DFT results

| Crystal | Symmetry | Case | Theory | Remark | Result |
|---|---|---|---|---|---|
| VGeO4 | #109 | (110) facet, 6.6 Å film | mBEEF | - | electron affinity 5.8 eV |
| PdNi4Cu4 | #139 | (100) facet, 7.6 Å film | DFT (PBEsol) | - | net magnetic moment 0.2 μB/atom |
| BaSrCrNbO6 | #216 | - | hybrid DFT (HSE06) | not the ground state; doubtful: the cell and its end members may not have kept one structure | energy of mixing from Ba2CrNbO6 and Sr2CrNbO6 in the Fm-3m structure 5.827 meV/atom |
| Sr2Pd4As3 | #119 | (100) facet, 8.5 Å film | DFT (LDA) | doubtful | density of states within about 0.2 eV of the Fermi level 0.505 states/eV per atom |
| V3MnRe2Co3Pt3 | #2 | - | DFT (r2SCAN) | doubtful | volume 13 Å³/atom |
| Pt2ZnGe2 | #164 | (0001) facet, 10.3 Å film | DFT (LDA) | - | work function 4.9 eV |
| TaRu2 | #141 | (001) facet, 12.0 Å film | HSEsol | - | density of states within about 0.2 eV of the Fermi level 0.567 states/eV per atom |
| Ti17Sn | #191 | close pair | SevenNet-l3i5 (machine-learned potential) | - | interaction energy of the pair (negative for attraction) 0.584 eV |
| Sr2BiI | R-3m | (11-20) surface, 4.9 Å film | DFT (r2SCAN) | - | electron affinity 2.4 eV |
| Sc2GaAl2N5 | R3m | - | DFT (r2SCAN) | - | lattice constant a 3.029 Å; lattice constant c 36.77 Å |
| rock-salt PuSb | - | (001) facet, 15.4 Å film | DFT (PBEsol) | - | mean distance to the nearest neighbour 3.052 Å; distance between the film's outermost nuclei 12.51 Å; shortest distance between two atoms 3.019 Å |
| RbKPt2O4 | #38 | (010) facet, 4.7 Å film | DFT (r2SCAN) | - | surface energy 0.2 J/m2 |